Relaxed structures from a DFT study of the reaction Al-N-H* + Ti(NMe2)4 → Al-N-Ti(NMe2)3* + HNMe2 (next cycle's ligand exchange; following N-H* + AlMe3 → N-AlMe2* + CH4 and then N-AlMe2* + NH3 → N-AlMe(NH2)* + CH4 and then N-AlMe(NH2)* + NH3 → N-Al(NH2)2* + CH4; the grafted Al is bonded to one N and two NH2 of the surface) on β-Si3N4(0001) with 6.0 NH2 and 6.0 NH per nm²

They can include metastable forms, forms that only their symmetry keeps from distorting, and reference structures, such as a clean host or a free molecule. Many lattices were held, and may come from another functional. Learned potentials proposed many of the starting structures, and made any amorphous part.

A slab (1 Al, 6 C, 65 H, 74 N, 45 Si and 1 Ti atoms), relaxed in r2SCAN+rVV10 with the first 60 atoms held:
192
Lattice="13.1581 0 0 -6.5791 11.3953 0 0 0 30" pbc="T T F"
H 10.907 0.976 6
H 6.859 1.361 6
H 1.971 1.461 6
H 4.328 4.775 6
H 0.28 5.159 6
H 8.55 5.26 6
H -2.251 8.573 6
H 6.859 8.958 6
H 1.971 9.058 6
H 4.546 1.866 6.36
H -0.657 2.727 6.36
H 9.268 3.005 6.359
H -2.033 5.664 6.36
H 5.922 6.525 6.36
H 2.69 6.803 6.359
H 4.546 9.463 6.36
H -0.657 10.323 6.36
H -3.89 10.602 6.359
N 8.772 0 7.197
Si 10.487 0.212 7.197
Si 7.731 1.378 7.197
Si 1.52 2.207 7.197
N -0.203 2.392 7.197
N 4.609 2.426 7.197
N 8.752 2.779 7.197
N 2.193 3.798 7.197
Si 3.908 4.011 7.197
Si 1.152 5.177 7.197
Si 8.099 6.006 7.197
N -1.97 6.225 7.197
N 6.376 6.19 7.197
N 2.173 6.577 7.197
N -4.386 7.597 7.197
Si -2.672 7.809 7.197
Si 7.731 8.975 7.197
Si 1.52 9.804 7.197
N -0.203 9.989 7.197
N 4.609 10.023 7.197
N -4.406 10.375 7.197
N 4.386 0 8.649
N 10.985 1.02 8.649
N 1.97 1.372 8.649
N 6.782 1.406 8.649
Si 5.059 1.591 8.649
Si -1.152 2.42 8.649
Si 9.251 3.586 8.649
N -2.193 3.798 8.649
N 4.406 4.818 8.649
N 0.203 5.205 8.649
N 8.549 5.171 8.649
Si -1.52 5.39 8.649
Si 5.427 6.218 8.649
Si 2.672 7.384 8.649
N 4.386 7.597 8.649
N -2.173 8.617 8.649
N 1.97 8.969 8.649
N 6.782 9.003 8.649
Si 5.059 9.188 8.649
Si -1.152 10.017 8.649
Si -3.908 11.183 8.649
N 8.773 0.002 10.12
Si 10.496 0.202 10.095
Si 7.743 1.394 10.097
Si 1.509 2.207 10.101
N -0.214 2.402 10.088
N 4.612 2.405 10.091
N 8.756 2.802 10.097
N 2.192 3.798 10.126
Si 3.913 3.996 10.107
Si 1.158 5.187 10.102
Si 8.086 6.01 10.103
N -1.96 6.215 10.097
N 6.361 6.191 10.097
N 2.182 6.587 10.092
N -4.388 7.602 10.139
Si -2.666 7.798 10.105
Si 7.73 8.989 10.103
Si 1.51 9.809 10.091
N -0.217 9.976 10.099
N 4.613 10.01 10.1
N -4.402 10.388 10.097
N 10.991 1.022 11.528
N 6.795 1.409 11.544
Si 5.077 1.557 11.537
Si -1.159 2.42 11.546
Si 2.679 7.398 11.541
N 1.972 8.976 11.538
N 1.958 1.371 11.553
Si 9.245 3.615 11.56
N -2.191 3.809 11.648
N 4.412 4.789 11.566
N 0.223 5.241 11.564
N 8.535 5.193 11.563
Si -1.501 5.395 11.563
Si 5.409 6.201 11.552
N 4.387 7.599 11.641
N -2.169 8.589 11.571
N 6.778 9.018 11.556
Si 5.049 9.211 11.592
Si -1.146 9.983 11.571
Si -3.912 11.192 11.561
N -2.187 11.363 11.652
N -0.136 2.445 12.915
N 4.563 2.395 12.912
N 8.736 2.757 12.945
N 6.414 6.228 12.93
N -2.032 6.25 12.949
N 2.203 6.531 12.945
Si 10.507 0.235 12.994
Si 7.722 1.385 13.008
Si 1.556 2.222 13.013
Si 3.934 3.966 13.039
Si 1.169 5.163 13.018
Si 8.097 6.007 13.032
Si -2.698 7.821 13.031
Si 7.703 8.96 13
Si 1.592 9.849 12.974
N -0.118 9.989 12.958
N 4.549 10.044 12.988
N -4.426 10.324 12.953
N 8.789 0.037 13.148
N 2.216 3.809 13.155
N 8.746 7.604 13.21
H 4.16 1.768 13.606
H 9.518 2.649 13.599
H -0.467 3.134 13.593
H -2.445 5.607 13.626
H 2.972 6.535 13.618
H -3.656 10.253 13.621
H -0.442 10.706 13.614
H 5.903 6.56 13.744
N 10.905 1.248 14.34
N 6.724 1.268 14.414
N 2.117 1.414 14.424
H 11.883 1.491 14.429
N 0.171 5.097 14.425
N 8.646 5.185 14.444
H 1.923 8.031 14.367
N -2.252 8.737 14.428
N 2.239 9.002 14.388
N 4.534 4.523 14.542
H -1.27 8.956 14.531
N 6.655 9.082 14.458
H 1.874 0.456 14.616
H 6.027 1.981 14.584
H 8.401 4.212 14.567
H 5.547 4.443 14.568
H -0.509 5.833 14.562
Al 4.351 9.133 14.614
H 6.679 10.064 14.735
H 4.326 5.485 14.82
H 10.566 0.83 15.2
N 4.382 7.367 15.202
H 7.094 8.57 15.221
H 7.219 1.022 15.261
H 2.25 1.975 15.252
H 0.658 4.865 15.281
H 8.618 5.706 15.309
H -2.649 8.407 15.298
H 1.911 9.416 15.272
H 3.584 7.181 15.807
H 5.187 7.163 15.789
N 4.32 10.216 16.135
H -0.255 10.114 16.317
H 5.069 10.899 16.256
H 0.675 7.718 16.437
H 9.076 1.233 16.7
N 1.503 9.466 17.325
C 0.302 10.273 17.257
H 0.543 11.337 17.324
C 1.181 8.054 17.361
H 2.088 7.453 17.484
H 10.142 2.336 17.579
C 9.355 1.573 17.705
Ti 3.302 10.127 17.716
H 5.914 8.432 17.867
H 8.473 2.075 18.137
H -0.391 10.041 18.084
H 0.505 7.812 18.199
N 9.796 0.467 18.525
H 5.211 7.064 18.765
C 5.391 8.153 18.785
N 4.159 8.894 18.886
H 6.058 8.353 19.64
H 10.995 1.627 19.824
C 10.181 0.884 19.851
H 3.151 7.502 20.127
C 3.406 8.573 20.081
H 2.465 9.137 20.106
H 10.529 0.028 20.435
H 9.34 1.348 20.391
H 3.966 8.82 20.998

A slab (1 Al, 6 C, 65 H, 74 N, 45 Si and 1 Ti atoms), relaxed in r2SCAN+rVV10 with the first 60 atoms held:
192
Lattice="13.1581 0 0 -6.5791 11.3953 0 0 0 30" pbc="T T F"
H 10.907 0.976 6
H 6.859 1.361 6
H 1.971 1.461 6
H 4.328 4.775 6
H 0.28 5.159 6
H 8.55 5.26 6
H -2.251 8.573 6
H 6.859 8.958 6
H 1.971 9.058 6
H 4.546 1.866 6.36
H -0.657 2.727 6.36
H 9.268 3.005 6.359
H -2.033 5.664 6.36
H 5.922 6.525 6.36
H 2.69 6.803 6.359
H 4.546 9.463 6.36
H -0.657 10.323 6.36
H -3.89 10.602 6.359
N 8.772 0 7.197
Si 10.487 0.212 7.197
Si 7.731 1.378 7.197
Si 1.52 2.207 7.197
N -0.203 2.392 7.197
N 4.609 2.426 7.197
N 8.752 2.779 7.197
N 2.193 3.798 7.197
Si 3.908 4.011 7.197
Si 1.152 5.177 7.197
Si 8.099 6.006 7.197
N -1.97 6.225 7.197
N 6.376 6.19 7.197
N 2.173 6.577 7.197
N -4.386 7.597 7.197
Si -2.672 7.809 7.197
Si 7.731 8.975 7.197
Si 1.52 9.804 7.197
N -0.203 9.989 7.197
N 4.609 10.023 7.197
N -4.406 10.375 7.197
N 4.386 0 8.649
N 10.985 1.02 8.649
N 1.97 1.372 8.649
N 6.782 1.406 8.649
Si 5.059 1.591 8.649
Si -1.152 2.42 8.649
Si 9.251 3.586 8.649
N -2.193 3.798 8.649
N 4.406 4.818 8.649
N 0.203 5.205 8.649
N 8.549 5.171 8.649
Si -1.52 5.39 8.649
Si 5.427 6.218 8.649
Si 2.672 7.384 8.649
N 4.386 7.597 8.649
N -2.173 8.617 8.649
N 1.97 8.969 8.649
N 6.782 9.003 8.649
Si 5.059 9.188 8.649
Si -1.152 10.017 8.649
Si -3.908 11.183 8.649
N 8.771 0.001 10.122
Si 10.492 0.202 10.096
Si 7.742 1.394 10.099
Si 1.505 2.205 10.101
N -0.218 2.399 10.091
N 4.613 2.408 10.09
N 8.755 2.801 10.097
N 2.191 3.797 10.131
Si 3.912 3.996 10.1
Si 1.156 5.187 10.103
Si 8.084 6.009 10.105
N -1.963 6.215 10.094
N 6.358 6.19 10.103
N 2.184 6.586 10.094
N -4.388 7.601 10.134
Si -2.666 7.799 10.104
Si 7.732 8.988 10.103
Si 1.51 9.806 10.094
N -0.215 9.975 10.098
N 4.611 10.01 10.095
N -4.398 10.386 10.093
N 10.98 1.021 11.534
N 6.797 1.415 11.549
Si 5.08 1.562 11.537
Si -1.171 2.417 11.547
Si 2.678 7.393 11.55
N 1.973 8.971 11.542
Si -3.898 11.192 11.549
N 1.954 1.365 11.552
Si 9.239 3.615 11.561
N -2.198 3.809 11.647
N 4.407 4.793 11.56
N 0.213 5.234 11.56
N 8.526 5.191 11.565
Si -1.51 5.395 11.56
Si 5.415 6.203 11.568
N -2.169 8.591 11.567
N 6.783 9.021 11.556
Si 5.054 9.212 11.581
Si -1.141 9.98 11.571
N -2.176 11.369 11.644
N 4.39 7.597 11.656
N -0.159 2.428 12.924
N 4.544 2.406 12.906
N 8.737 2.753 12.946
N -2.036 6.254 12.944
N 2.186 6.525 12.945
N -4.388 10.324 12.936
Si 10.499 0.223 12.998
Si 7.723 1.382 13.012
Si 1.531 2.203 13.011
Si 3.887 3.972 12.994
Si 1.144 5.163 13.02
Si 8.1 6.009 13.038
N 6.406 6.203 12.962
Si -2.702 7.825 13.03
Si 7.718 8.981 13.003
Si 1.596 9.835 12.985
N -0.115 9.982 12.958
N 4.539 10.04 12.964
N 8.783 0.03 13.157
N 2.182 3.794 13.162
N 8.74 7.61 13.201
H 4.134 1.779 13.599
H 9.514 2.663 13.607
H -0.487 3.121 13.6
H -2.458 5.615 13.62
H 2.947 6.473 13.622
H -3.611 10.233 13.595
H -0.444 10.686 13.624
H 5.958 6.658 13.763
N 10.901 1.206 14.367
N 6.716 1.283 14.416
N 2.1 1.386 14.421
N 0.145 5.096 14.425
N 8.691 5.2 14.439
N -2.266 8.744 14.423
N 2.267 9.02 14.413
N 6.685 9.221 14.428
H 1.903 0.403 14.536
H 11.878 1.445 14.48
H 6.026 2.013 14.54
N 4.376 4.728 14.458
H -0.538 5.832 14.548
H 1.984 8.045 14.483
H 8.421 4.24 14.598
H 5.372 4.768 14.626
H -1.287 8.954 14.561
Al 4.523 9.083 14.571
H 6.749 10.222 14.62
H 4.362 6.505 15.075
H 10.525 0.832 15.23
H 7.223 1.114 15.276
H 2.025 1.895 15.292
H 3.905 4.369 15.28
H 0.636 4.897 15.287
H 8.693 5.747 15.29
H -2.719 8.468 15.284
H 6.999 8.748 15.285
H 1.95 9.492 15.258
N 4.617 7.447 15.363
H 6.562 5.393 16.171
N 4.591 9.987 16.212
H 5.24 10.754 16.336
H -4.289 8.057 16.741
H 3.739 10.254 16.695
H 5.641 4.053 16.892
H -5.311 10.383 16.968
C 6.184 4.991 17.116
H 2.017 7.664 17.189
Ti 5.079 7.789 17.184
H 7.917 6.669 17.307
C 8.129 7.72 17.498
N 6.928 8.52 17.465
H 7.057 4.695 17.727
N 5.345 5.948 17.79
C 7.27 9.887 17.779
H 1.858 9.307 17.864
H 6.383 10.492 17.978
C 2.229 8.28 18.067
N 3.632 8.256 18.372
H 8.645 7.781 18.473
H -5.252 9.942 18.678
H 4.243 4.451 18.801
H 1.62 7.9 18.905
C 4.822 5.37 19.008
H 3.688 10.126 19.383
H 4.168 6.079 19.515
C 3.971 9.064 19.519
H 5.63 5.08 19.701
H 5.05 9.03 19.71
H 3.464 8.711 20.432
